Calculated properties

crystal & case & functional & remark & result \\
\hline
amorphous In-Ga-Zn oxide (In:Ga:Zn = 4:1:1) & O atom (bonded to 4 In; 2.82 Å from the defect) at interstitial H (charge -1; as a hydroxyl; nearest metals Zn at 2.5 Å, In at 2.5 Å, In at 2.7 Å, In at 2.8 Å and In at 3.0 Å) & r2SCAN & not checked against measurements; a learned potential made the glass; metals trap two of the electrons, and in HSE06 such forms are almost never as stable as charge +1; includes a lasting rearrangement of the glass; without the cell's charged background, about 0.2 eV higher per unit of positive charge; with the core hole its sign may differ & initial-state O 1s core-level binding energy shift relative to the O average in the defect-free film -0.06 eV; initial-state O 1s core-level binding energy shift relative to the same atom in the defect-free structure 0.03 eV \\
amorphous Ga$_2$O$_3$ (a-Ga$_2$O$_3$) & O atom (bonded to 3 Ga; 2.57 Å from the defect) at an O vacancy holding two H (charge 0; as two H on metals; the missing O was bonded to 3 Ga; nearest metals Ga at 1.8 Å, Ga at 1.9 Å, Ga at 2.0 Å, Ga at 2.8 Å and Ga at 3.2 Å) & r2SCAN & not checked against measurements; a learned potential made the glass; with the core hole its sign may differ & initial-state O 1s core-level binding energy shift relative to the O average in the defect-free film 0.26 eV; initial-state O 1s core-level binding energy shift relative to the same atom in the defect-free structure -0.23 eV \\
InGaZnO$_4$ quenched into the amorphous state at 270 K ps⁻¹ & O atom (bonded to 1 In, 1 Ga and 2 Zn; 2.81 Å from the defect) at two interstitial H from a split H2 (charge 0; as one H on metal and a hydroxyl; the metals nearest to either H are Zn at 1.7 Å, In at 2.1 Å, Zn at 2.5 Å, Zn at 2.5 Å and In at 2.7 Å) & r2SCAN & not checked against measurements; a learned potential made the glass; with the core hole its sign may differ & initial-state O 1s core-level binding energy shift relative to the O average in the defect-free film -0.09 eV; initial-state O 1s core-level binding energy shift relative to the same atom in the defect-free structure -0.07 eV \\
amorphous In-Ga-Zn oxide (In:Ga:Zn = 2:1:3) & O atom (bonded to 4 Zn; 3.06 Å from the defect) at an O vacancy (charge 0; the missing O was bonded to 1 Ga and 3 Zn; nearest metals Ga at 1.6 Å, Zn at 1.7 Å, Zn at 1.9 Å, Zn at 2.4 Å and Zn at 3.4 Å) & r2SCAN & not checked against measurements; a learned potential made the glass; with the core hole its sign may differ & initial-state O 1s core-level binding energy shift relative to the O average in the defect-free film -0.07 eV; initial-state O 1s core-level binding energy shift relative to the same atom in the defect-free structure 0.14 eV \\
amorphous indium-gallium oxide (3:1 In:Ga) & O atom (bonded to 2 In and 1 Ga; 3.70 Å from the defect) at an O vacancy (charge +2; the missing O was bonded to 3 In; nearest metals In at 2.2 Å, In at 2.3 Å, In at 2.4 Å, Ga at 3.6 Å and Ga at 3.8 Å) & r2SCAN & not checked against measurements; a learned potential made the glass; includes a lasting rearrangement of the glass; without the cell's charged background, about 0.2 eV higher per unit of positive charge; with the core hole its sign may differ & initial-state O 1s core-level binding energy shift relative to the O average in the defect-free film -0.18 eV; initial-state O 1s core-level binding energy shift relative to the same atom in the defect-free structure -0.02 eV \\
amorphous indium-zinc oxide (1:3 In:Zn) & O atom (neighbours Zn at 1.90 Å (which has 4 O), Zn at 2.02 Å (4 O), Zn at 2.04 Å (4 O), In at 2.07 Å (5 O); 2.38 Å from the defect) at an O vacancy (charge +2; the missing O was bonded to 2 In and 2 Zn; nearest metals Zn at 2.3 Å, Zn at 2.4 Å, In at 2.5 Å, In at 2.6 Å and Zn at 2.9 Å) & r2SCAN & not checked against measurements; a learned potential made the glass; without the cell's charged background, about 0.2 eV higher per unit of positive charge; with the core hole its sign may differ & initial-state O 1s core-level binding energy shift relative to the O average in the defect-free film 0.54 eV; initial-state O 1s core-level binding energy shift relative to the same atom in the defect-free structure 0.53 eV \\
amorphous indium-zinc oxide (1:2 In:Zn) & O atom (bonded to 1 In and 3 Zn; 2.70 Å from the defect) at an O vacancy with two H 4.3 Å away (charge 0; as two H on metals; the missing O was bonded to 4 In; the metals nearest to the vacant site are In at 2.2 Å, In at 2.7 Å, In at 2.7 Å, In at 2.9 Å and Zn at 3.0 Å) & r2SCAN & not checked against measurements; a learned potential made the glass; includes a lasting rearrangement of the glass; with the core hole its sign may differ & initial-state O 1s core-level binding energy shift relative to the O average in the defect-free film -0.15 eV; initial-state O 1s core-level binding energy shift relative to the same atom in the defect-free structure -0.42 eV \\
amorphous In-Ga-Zn oxide (In:Ga:Zn = 2:1:1) & O atom (bonded to 2 In and 1 Zn; to 3 In and 1 Zn without the defect; 2.66 Å from the defect) at interstitial H (charge -1; as a hydroxyl; nearest metals Zn at 2.6 Å, In at 2.7 Å, In at 3.0 Å, In at 3.1 Å and In at 3.1 Å) & r2SCAN & not checked against measurements; a learned potential made the glass; metals trap two of the electrons, and in HSE06 such forms are almost never as stable as charge +1; includes a lasting rearrangement of the glass; without the cell's charged background, about 0.2 eV higher per unit of positive charge; with the core hole its sign may differ & initial-state O 1s core-level binding energy shift relative to the O average in the defect-free film -0.11 eV; initial-state O 1s core-level binding energy shift relative to the same atom in the defect-free structure -0.39 eV \\
amorphous indium gallium zinc oxide with an atomic ratio of In:Ga:Zn = 1:1:2 & O atom (bonded to 1 In, 1 Ga and 1 Zn; 3.24 Å from the defect) at interstitial H (charge -1; as a hydroxyl; nearest metals Zn at 2.2 Å, In at 2.4 Å, Zn at 2.4 Å, Zn at 2.7 Å and Zn at 3.0 Å) & r2SCAN & not checked against measurements; a learned potential made the glass; it may ionize in a larger cell; metals trap two of the electrons, and in HSE06 such forms are almost never as stable as charge +1; without the cell's charged background, about 0.2 eV higher per unit of positive charge; with the core hole its sign may differ & initial-state O 1s core-level binding energy shift relative to the O average in the defect-free film -0.42 eV; initial-state O 1s core-level binding energy shift relative to the same atom in the defect-free structure 0.10 eV \\
amorphous indium-gallium oxide (1:5 In:Ga) & O atom (neighbours Ga at 1.84 Å (which has 4 O), Ga at 1.85 Å (4 O), Ga at 1.97 Å (5 O); 2.57 Å from the defect) at an O vacancy holding one H (charge +1; as H on metal; the missing O was bonded to 3 Ga; nearest metals Ga at 2.0 Å, Ga at 2.1 Å, Ga at 2.2 Å, In at 3.5 Å and In at 3.7 Å) & r2SCAN & not checked against measurements; a learned potential made the glass; without the cell's charged background, about 0.2 eV higher per unit of positive charge; with the core hole its sign may differ & initial-state O 1s core-level binding energy shift relative to the O average in the defect-free film 0.49 eV; initial-state O 1s core-level binding energy shift relative to the same atom in the defect-free structure 0.61 eV \\
amorphous In-Ga oxide (In:Ga = 1:2) & O atom (bonded to 1 In and 2 Ga; 2.85 Å from the defect) at an O vacancy (charge +2; the missing O was bonded to 3 Ga; nearest metals Ga at 1.8 Å, Ga at 2.1 Å, Ga at 2.8 Å, In at 3.1 Å and Ga at 3.5 Å) & r2SCAN & not checked against measurements; a learned potential made the glass; without the cell's charged background, about 0.2 eV higher per unit of positive charge; with the core hole its sign may differ & initial-state O 1s core-level binding energy shift relative to the O average in the defect-free film 0.39 eV; initial-state O 1s core-level binding energy shift relative to the same atom in the defect-free structure -0.10 eV \\
amorphous indium-zinc oxide (1:1 In:Zn) & O atom (bonded to 2 In and 2 Zn; 3.26 Å from the defect) at an O vacancy (charge +2; the missing O was bonded to 4 In; nearest metals In at 1.7 Å, In at 2.5 Å, In at 2.7 Å, In at 2.7 Å and Zn at 3.5 Å) & r2SCAN & not checked against measurements; a learned potential made the glass; the structure isn't a minimum in HSE06; without the cell's charged background, about 0.2 eV higher per unit of positive charge; with the core hole its sign may differ & initial-state O 1s core-level binding energy shift relative to the O average in the defect-free film 0.22 eV; initial-state O 1s core-level binding energy shift relative to the same atom in the defect-free structure 0.44 eV \\
amorphous indium gallium zinc oxide with an atomic ratio of In:Ga:Zn = 1:4:1 & O atom (bonded to 2 In, 1 Ga and 1 Zn; 3.77 Å from the defect) at an O vacancy holding one H (charge -1; as H on metal; the missing O was bonded to 2 Ga; nearest metals Ga at 1.9 Å, Ga at 2.3 Å, Zn at 2.6 Å, Ga at 2.9 Å and Zn at 3.0 Å) & r2SCAN & not checked against measurements; a learned potential made the glass; metals trap two of the electrons, and in HSE06 such forms are almost never as stable as charge +1; without the cell's charged background, about 0.2 eV higher per unit of positive charge; with the core hole its sign may differ & initial-state O 1s core-level binding energy shift relative to the O average in the defect-free film 0.40 eV; initial-state O 1s core-level binding energy shift relative to the same atom in the defect-free structure -0.12 eV \\
amorphous indium gallium zinc oxide with an atomic ratio of In:Ga:Zn = 3:1:1 & O atom (bonded to 4 In; 2.93 Å from the defect) at an O vacancy with one H 2.1 Å away (charge -1; as H on metal; the missing O was bonded to 1 In and 3 Zn; the metals nearest to the vacant site are Zn at 1.6 Å, Zn at 1.9 Å, In at 2.0 Å, Zn at 2.7 Å and Zn at 3.3 Å) & r2SCAN & not checked against measurements; a learned potential made the glass; it may ionize in a larger cell; metals trap two of the electrons, and in HSE06 such forms are almost never as stable as charge +1; without the cell's charged background, about 0.2 eV higher per unit of positive charge; with the core hole its sign may differ & initial-state O 1s core-level binding energy shift relative to the O average in the defect-free film 0.01 eV; initial-state O 1s core-level binding energy shift relative to the same atom in the defect-free structure -0.15 eV \\
amorphous In-Ga-Zn oxide (In:Ga:Zn = 1:2:1) & O atom (neighbours Ga at 1.84 Å (which has 4 O), Zn at 1.93 Å (4 O), Zn at 1.96 Å (4 O)), defect-free, quenched sample 8 & r2SCAN & not checked against measurements; a learned potential made the glass & initial-state O 1s core-level binding energy shift relative to the O average in the defect-free film 0.08 eV \\
amorphous Ga-Zn oxide (Ga:Zn = 2:1) & O atom (bonded to 3 Ga; to 2 Ga and 1 Zn without the defect; 3.67 Å from the defect) at an O vacancy holding one H (charge -1; as H on metal; the missing O was bonded to 2 Ga and 2 Zn; nearest metals Ga at 1.8 Å, Zn at 2.1 Å, Zn at 2.1 Å, Ga at 2.4 Å and Ga at 3.3 Å) & r2SCAN & not checked against measurements; a learned potential made the glass; metals trap two of the electrons; includes a lasting rearrangement of the glass; without the cell's charged background, about 0.2 eV higher per unit of positive charge; with the core hole its sign may differ & initial-state O 1s core-level binding energy shift relative to the O average in the defect-free film -0.41 eV; initial-state O 1s core-level binding energy shift relative to the same atom in the defect-free structure -0.09 eV \\
amorphous In-Ga-Zn oxide (In:Ga:Zn = 3:2:1) & O atom (neighbours Ga at 1.93 Å (which has 4 O), Zn at 1.97 Å (4 O), Ga at 2.00 Å (4 O), In at 2.21 Å (5 O); 2.47 Å from the defect) at an O vacancy (charge +2; the missing O was bonded to 2 In, 1 Ga and 1 Zn; nearest metals Ga at 2.0 Å, In at 2.1 Å, Zn at 2.2 Å, In at 2.2 Å and In at 3.4 Å) & r2SCAN & not checked against measurements; a learned potential made the glass; without the cell's charged background, about 0.2 eV higher per unit of positive charge; with the core hole its sign may differ & initial-state O 1s core-level binding energy shift relative to the O average in the defect-free film 1.27 eV; initial-state O 1s core-level binding energy shift relative to the same atom in the defect-free structure 0.85 eV \\
amorphous indium-zinc oxide (2:1 In:Zn) & O atom (bonded to 3 In and 1 Zn; to 4 In without the defect; 3.25 Å from the defect) at an O vacancy (charge 0; the missing O was bonded to 3 In; nearest metals In at 1.9 Å, In at 2.0 Å, In at 2.5 Å, Zn at 3.0 Å and Zn at 3.1 Å) & r2SCAN & not checked against measurements; a learned potential made the glass; with the core hole its sign may differ & initial-state O 1s core-level binding energy shift relative to the O average in the defect-free film -0.29 eV; initial-state O 1s core-level binding energy shift relative to the same atom in the defect-free structure -0.21 eV \\
amorphous indium-gallium oxide (2:1 In:Ga) & O atom (bonded to 1 In and 2 Ga; 3.35 Å from the defect) at an O vacancy (charge 0; the missing O was bonded to 2 In and 1 Ga; nearest metals Ga at 1.7 Å, In at 1.9 Å, In at 2.4 Å, In at 3.0 Å and Ga at 3.1 Å) & r2SCAN & not checked against measurements; a learned potential made the glass; with the core hole its sign may differ & initial-state O 1s core-level binding energy shift relative to the O average in the defect-free film 0.40 eV; initial-state O 1s core-level binding energy shift relative to the same atom in the defect-free structure -0.25 eV \\
amorphous gallium-zinc oxide (1:2 Ga:Zn) & O atom (neighbours Ga at 1.85 Å (which has 4 O), Ga at 1.88 Å (4 O), Zn at 1.97 Å (4 O); 2.4 Å from the defect) at interstitial H (charge -1; as H on metal; nearest metals Zn at 1.6 Å, Zn at 2.0 Å, Zn at 2.4 Å, Ga at 2.5 Å and Ga at 2.9 Å) & r2SCAN & not checked against measurements; a learned potential made the glass; usually not the lowest form at this charge; includes a lasting rearrangement of the glass; without the cell's charged background, about 0.2 eV higher per unit of positive charge; with the core hole its sign may differ & initial-state O 1s core-level binding energy shift relative to the O average in the defect-free film -0.10 eV; initial-state O 1s core-level binding energy shift relative to the same atom in the defect-free structure -0.94 eV \\
amorphous indium gallium zinc oxide with an atomic ratio of In:Ga:Zn = 2:3:1 & O atom (neighbours In at 2.05 Å (which has 5 O), In at 2.08 Å (6 O), In at 2.13 Å (6 O)), non-defective cell, melt-quench realization 5 & r2SCAN & not checked against measurements; a learned potential made the glass & initial-state O 1s core-level binding energy shift relative to the O average in the defect-free film -0.61 eV \\
amorphous indium gallium zinc oxide with an atomic ratio of In:Ga:Zn = 1:3:6 & O atom (bonded to 1 Ga and 3 Zn; 3.64 Å from the defect) at an O vacancy holding one H (charge +1; as H on metal; the missing O was bonded to 1 Ga and 3 Zn; nearest metals Ga at 1.8 Å, Zn at 2.0 Å, Zn at 2.3 Å, Zn at 2.8 Å and Ga at 3.4 Å) & r2SCAN & not checked against measurements; a learned potential made the glass; without the cell's charged background, about 0.2 eV higher per unit of positive charge; with the core hole its sign may differ & initial-state O 1s core-level binding energy shift relative to the O average in the defect-free film 0.25 eV; initial-state O 1s core-level binding energy shift relative to the same atom in the defect-free structure 0.18 eV \\
amorphous indium gallium zinc oxide with an atomic ratio of In:Ga:Zn = 2:1:2 & O atom (bonded to 1 In, 1 Ga and 2 Zn; 3.52 Å from the defect) at interstitial H (charge -1; as a hydroxyl; nearest metals Zn at 2.6 Å, Zn at 2.7 Å, In at 2.7 Å, Ga at 3.0 Å and Zn at 3.2 Å) & r2SCAN & not checked against measurements; a learned potential made the glass; it may ionize in a larger cell; metals trap two of the electrons, and in HSE06 such forms are almost never as stable as charge +1; includes a lasting rearrangement of the glass; without the cell's charged background, about 0.2 eV higher per unit of positive charge; with the core hole its sign may differ & initial-state O 1s core-level binding energy shift relative to the O average in the defect-free film 0.40 eV; initial-state O 1s core-level binding energy shift relative to the same atom in the defect-free structure -0.09 eV \\
amorphous In-Ga-Zn oxide (In:Ga:Zn = 3:1:2) & O atom (bonded to 1 In, 2 Ga and 1 Zn; 3.89 Å from the defect) at interstitial H (charge +1; as a hydroxyl; nearest metals In at 2.5 Å, Ga at 2.5 Å, In at 2.6 Å, In at 2.7 Å and Zn at 2.8 Å) & r2SCAN & not checked against measurements; a learned potential made the glass; without the cell's charged background, about 0.2 eV higher per unit of positive charge; with the core hole its sign may differ & initial-state O 1s core-level binding energy shift relative to the O average in the defect-free film 0.06 eV; initial-state O 1s core-level binding energy shift relative to the same atom in the defect-free structure 0.18 eV \\